Simulation summary

formula; space group; system; functional; electron affinity [eV]
CaZnTeO5; C2/c; (010) surface, 9.2 Å film; r²SCAN; 4.1